{"compound": "LiTiPdGa", "space_group": "F-43m", "method": "AM05", "mean electron mass [electron masses]": 2.42}
{"compound": "B5P4Sb", "space_group": "Imm2", "method": "r2SCAN", "remark": "without LO-TO splitting", "top optical phonon [cm⁻¹]": 798}
{"compound": "Au2 In3", "space_group": "#164", "method": "HSE06", "calculated band gap [eV]": 0.00}
{"compound": "Ga1 Ge1 Na1", "space_group": "#194", "system": "on the lattice of NaGaSi", "method": "LDA", "calculated smallest direct gap [eV]": 0.637}
{"compound": "Co3 Zn1", "space_group": "#187", "method": "HSE06", "calculated band gap [eV]": 0.00}
{"compound": "PdAu2Zn2", "space_group": "R-3m", "method": "PBEsol", "remark": "without LO-TO splitting", "top optical phonon [cm⁻¹]": 186}
{"compound": "Pb3 Se1 Sn2 Te4", "space_group": "#166", "method": "r2SCAN", "energy of formation [eV per atom]": -0.44}
{"compound": "Al1 Ga1 In2 N3 P1", "space_group": "#8", "method": "PBEsol", "remark": "without LO-TO splitting", "top optical phonon [cm⁻¹]": 590}